At the LAK on r²SCAN geometries level, an In atom (bonded to 4 O; 3.56 Å from the defect) at an O vacancy holding two H (charge +2; as one H on metal and a hydroxyl; the missing O was bonded to 2 In and 1 Zn; nearest metals Zn at 1.8 Å, In at 2.2 Å, In at 2.5 Å, In at 3.4 Å and In at 3.4 Å) in indium zinc oxide (amorphous, 5 In per 1 Zn) (remark: such values missed their lab check, which had only other elements; a learned potential made the glass) shows a C_Q (e²qQ/h) of ¹¹⁵In of -401 MHz.